Formula, Space group, Theory, Calculated bandgap [eV]
W3MoO12, "P4/mmm, no. 123", LAK, 0.69